Computed values

| compound | space group | theory | surface energy per unit area [J/m2] |
|---|---|---|---|
| rhombohedral Cu<sub>3</sub>Ti<sub>3</sub>S<sub>8</sub> (01-12) | R-3m | r²SCAN | 0.44 |
| monoclinic InAsS<sub>3</sub> (3 1 0) | Cm | r2SCAN+rVV10 | 0.42 |